First-principles data

| compound | space group | system | theory | remark | magnetic moment [μB/atom] |
|---|---|---|---|---|---|
| CrAu2 | #139 | [001] axis strained uniaxially by -1.2% | DFT-LDA | - | 0.00 |
| Fe2Pd3Ni3 | Pm | +1.5% biaxial strain in the (001) plane, other dimensions held | TASK | - | 1.17 |
| Fe2CoNi | #123 | (110) biaxial strain, ε = -4.5% | DFT-LDA | - | 1.92 |
| Sc2Ni9Ga | #123 | (001) biaxial strain, ε = -2.4% | DFT-LDA | - | 0.04 |
| B20 CrGe | P213 | -2% biaxial strain in the (001) plane | GGA-PBEsol | - | 0.35 |
| IrCoPb2 | P4/mmm | - | GGA-PBEsol | - | 0.40 |
| UPd2Ge2 | #139 | - | LDA (VWN) | not the ground state | 0.42 |
| V2CoNiSi2 | #115 | (001) biaxial strain, ε = -1% | GGA-PBEsol | doubtful | 0.05 |
| V2MoTe6 | P-6m2 | - | rev-vdW-DF2 | - | 0.20 |
| NbRu2Al6 | #69 | - | r²SCAN | - | 0.28 |
| ScCu2O4 | #88 | - | GGA-PBEsol | - | 0.10 |
| BeMnO2 | #122 | - | PBEsol+U+SOC | not the ground state | 1.25 |